compound, symmetry, method, G [GPa], elastic modulus (E) [GPa]
CsVN2 (cesium vanadium nitride), "Fd-3m, No. 227", r2SCAN, 50, 132